First-principles data

* Al/Al(111), single adatom at a B-type step with alternating Al and Ti edge atoms: DFT-PBEsol (remark: the same calculation in r2SCAN+rVV10 missed its lab check on barriers; the added element's arrangement is assumed) hop barrier for an adatom attached at the step's foot, moving along the step 0.368 eV, hopping barrier for interlayer transport down the step, measured from the upper-edge site 0.387 eV, activation energy for step descent via the exchange mechanism, starting at the upper edge 0.000 eV
* single Al atom adsorbed at the B step edge (triangular microfacet) of Au(111): r2SCAN+rVV10 (remark: this method missed its lab check on barriers; the adatom is metastable, as it's lower once it enters or rearranges the surface; a lower route may have been missed) hop barrier for an adatom attached at the step's foot, moving along the step 0.185 eV